| Formula | Symmetry | Case | Method | Remark | Result |
|---|---|---|---|---|---|
| Ga6P5Sb | P3m1 | - | PBEsol | - | calculated energy gap between occupied and unoccupied states 0.000 eV |
| PdPtAuZn | I4/mmm | - | HSE03+SOC | doubtful: it includes the strain energy of another functional's geometry | ΔE_mix vs. P4/mmm Pd2AuZn and P4/mmm Pt2AuZn -1.175 meV/atom |
| LaCoGeN | P4/nmm | - | OFR2 | - | DOS near EF (about ±0.4 eV) 0.470 states/eV per atom |
| Na2YAgI6 | R3 | neutral V(I) (4-fold site), supercell of 30 atoms | PBEsol | - | net spin magnetic moment per cell 1 μ_B; maximum local spin moment 0.224 μ_B |
| La8SiSb5 | I-4 | neutral N interstitial, 28-atom cell | PBEsol | - | DOS near EF (about ±0.4 eV) 0.776 states/eV per atom |
| Au2In | I4/mcm | (101) surface plane, 9.1-Å-thick slab | PBEsol | - | vacuum work function 4.65 eV |
| L12 AuCu3 | Pm-3m | Lu substituting for Au, 1 in 8 | PBEsol | - | DOS near EF (about ±0.4 eV) 0.312 states/eV per atom |
| Ca2Ir2GaAl | C2/c | Ag substituting for Ir, 1 in 8 | optB88-vdW | doubtful: it includes the strain energy of another functional's geometry | substitutional energy 0.97 eV |